Formula, Space group, System, Method, Remark, Result
α-PbO2-structured TiO2 with 2 Y replacing Ti and 1 vacant O site for every 16 formula units, -, "minimum-energy configuration among those examined, symmetry P1, at zero applied stress", r2SCAN+rVV10, not checked against measurements; the α-PbO2-type cell is partly reconstructed; the α-PbO2-type cell's phonons weren't tested, mean bond length of Ti 1.924 Å; effective coordination number of Ti 5.2; mean bond length of Y 2.315 Å; effective coordination number of Y 6.6
amorphous InGaZnO4 of low density (5.24 g/cm³), -, "O atom (bonded to 3 In and 2 Zn; to 3 In and 1 Zn without the defect; 3.98 Å from the defect) at an O vacancy (charge +2; the missing O was bonded to 2 In and 1 Zn; nearest metals In at 2.0 Å, In at 2.1 Å, Zn at 2.3 Å, Ga at 3.1 Å and Zn at 3.2 Å)", r²SCAN, "not checked against measurements; a learned potential made the glass; includes a lasting rearrangement of the glass; without the cell's charged background, about 0.2 eV higher per unit of positive charge; with the core hole its sign may differ", initial-state O 1s binding-energy shift (relative to its element's mean in the defect-free film) 0.37 eV; initial-state O 1s binding-energy shift (relative to the same atom without the defect) 0.65 eV
Ti_Ir at the Σ5 (310)[001] STGB of CsCl-type IrAl, -, area per solute atom of 0.85 nm², RPBE, not checked against measurements, segregation energy from a substitutional site in bulk IrAl (negative if bound) (most stable site) -1.33 eV
breaking of the silicon-silicon bond in Si(OH)F2-SiH3 (a molecular model of silicon) by the OH⁻ ion in water, -, "3 additional explicit H₂O, etchant at 1 mol L⁻¹, associative reaction path", ωB97M-V/SMD//B3LYP-D4, this method missed its lab check, electronic energy of the reactant complex relative to the separated reactants -102.5 kJ/mol; electronic energy of the first transition state relative to the separated reactants (Si-O forms and 2 H transfers) -55.7 kJ/mol; electronic energy of the intermediate relative to the separated reactants (adduct) -132.2 kJ/mol; electronic energy of the second transition state relative to the separated reactants (Si-Si breaks and H transfer) -70.7 kJ/mol; electronic energy of the product complex relative to the separated reactants -240.0 kJ/mol
Sb in place of one N atom in the top plane of the TiN(100) surface, -, optimized geometry has Sb off its nominal site, rev-vdW-DF2, "this method missed its lab check on pure metals; reference state: run without spin, though it may be magnetic", "segregation energy (from the like site 4.3 Å deep, negative if this site is favored) -9.75 eV"
m-HfO2, -, "H–C complex (H_i–C_O), charge 0, spin 1/2, on the O site with 3 Hf at a mean 2.08 Å, about C1 symmetry, nucleus: C with 1 H at 1.10 Å and 3 Hf at 2.18 to 2.30 Å, part of the defect and with the most spin", r2SCAN on HSE06 geometries, this charge is never the stable one; in a test radical the isotropic part was over 25% off the all-electron value, isotropic ¹³C hyperfine coupling a 106 MHz; axial ¹³C hyperfine coupling b (A∥ = a + 2b) 65.0 MHz
bare (0001) surface of α-Al2O3, -, "top Al atom (originally bonded to 3 O) carrying 3 Cl and 2 CO (the surface has 3 H on its O atoms), surface area of 1.37 nm² per cell", r2SCAN+rVV10, a state may be metastable, Bader charge of the Al atom 2.53 e; total Bader charge of the ligands -2.58 e; outward displacement of the Al atom 2.22 Å; length of the Al atom's shortest bond to the surface 1.85 Å; number of the Al atom's remaining bonds to the surface 1
Si3N4, -, "knocked-on nitrogen atom, single run in a 182-atom β-Si3N4 supercell at 0 K, 29.7 eV primary knock-on atom not on a threefold axis, with 3 Si nearest neighbours, launched along [-0.5 1 -0.5 -0.02], 62° from head-on with one of them, on a line missing the N atom 4.8 Å ahead by 0.0 Å", r2SCAN molecular dynamics, -, kinetic energy of the struck atom (at 2.78 fs) 26.40 eV; kinetic energy of the struck atom (at 3.91 fs) 24.31 eV; kinetic energy of the struck atom (at 5.08 fs) 22.20 eV; kinetic energy of the struck atom (at 8.23 fs) 16.00 eV; kinetic energy of the struck atom (at 11.88 fs) 10.64 eV; kinetic energy of the struck atom (at 17.47 fs) 2.60 eV
SnCl4 adsorbed on the amorphous SiO2 surface carrying 4.1 OH per square nanometre, -, "molecular adsorbate, areal density 0.69 nm⁻²", r2SCAN+rVV10, "one small patch, and a learned potential made the glass; the surface is metastable, as it has a lower form", "shortest hydrogen bond (O-H···Cl, from the surface's H to the acceptor) 2.41 Å; largest change in Sn-Cl bond length on adsorption 0.059 Å"
InAs, P63mc, "inversion domain boundary of Holt's type on (10-10), after sliding sideways from the ideal structure, repeated every 30 Å", TASK on r2SCAN geometries, not checked against measurements, theoretical band gap narrowing 0.311 eV; valence band edge relative to the perfect crystal's 0.244 eV; conduction band edge relative to the perfect crystal's -0.067 eV
elementary step Rh(CH2CHCH2)(CO)2* + * → Rh(CH2CHCH2)(CO)* + CO* on Rh(211), -, -, optB88-vdW//rev-vdW-DF2, the same calculation in rev-vdW-DF2 missed its lab check, activation barrier from the adsorbed reactant 0.06 eV; energy of the transition state relative to the gas-phase reactant -4.11 eV
reaction Si2H6* + Br* → SiH3SiH2* + HBr* on Si-terminated ZrSi2(021) (axes c < a < b), -, -, harmonic transition-state theory on RPBE//rev-vdW-DF2, "probably too high; only an estimate, as no saddle converged", "log10 of the backward rate constant in s⁻¹ (300 °C, per site at unit coverages) 12.5"
the reaction Mo(C6H6)2* → Mo(cyclo[CCHCHCHCHCH])(C6H6)* + H* on Si-terminated hexagonal MoSi2(10-11), -, -, harmonic transition-state theory on rev-vdW-DF2, this method missed its lab check on barriers, "log10 of the forward rate constant in s⁻¹ (200 °C) 2.1; log10 of the forward rate constant in s⁻¹ (300 °C) 3.8; log10 of the forward rate constant in s⁻¹ (400 °C) 5.1; log10 of the backward rate constant in s⁻¹ (300 °C, per site at unit coverages) -11.1; log10 of the reaction probability per collision from the gas (300 °C) -2.5"
halite-type AlN with yttrium replacing 8.33% of the host cations, -, "fully relaxed, single Al44Y4N48 SQS", HSE06 on r2SCAN+rVV10 geometries, the same calculation in r2SCAN+rVV10 missed its lab check, energy relative to the wurtzite phase 334.1 meV per formula unit
a-InGaO (In:Ga = 1:1), -, "In atom (neighbours O at 2.14, 2.14, 2.16, 2.17, 2.23 and 2.28 Å; nearest metal In at 3.25 Å; 4.87 Å from the defect) at an O vacancy holding two H (charge +1; as H2; the missing O was bonded to 3 Ga; nearest metals Ga at 1.8 Å, Ga at 2.2 Å, Ga at 2.3 Å, Ga at 3.3 Å and In at 3.4 Å)", LAK on r2SCAN geometries, not checked against measurements; a learned potential made the glass; it may ionize in a larger cell; the isotropic part lacks core polarization; this form is never the stable one in HSE06, isotropic ¹¹⁵In hyperfine coupling 195 MHz; principal ¹¹⁵In hyperfine value (smallest in size) 190 MHz; principal ¹¹⁵In hyperfine value (middle in size) 191 MHz; principal ¹¹⁵In hyperfine value (largest in size) 203 MHz
diamond (C), -, "substitutional Cl impurity (Cl_C), charge -2, spin 1/2, about Cs symmetry, nucleus: C with 4 C at 1.53 to 1.55 Å, 2.34 Å from the atom with the most spin, mean of 2 alike", DD-PBE0 on HSE06 geometries, -, isotropic ¹³C hyperfine coupling a 36.6 MHz; axial ¹³C hyperfine coupling b (A∥ = a + 2b) 2.47 MHz; net spin on the atom (in its Voronoi cell) 0.028 electrons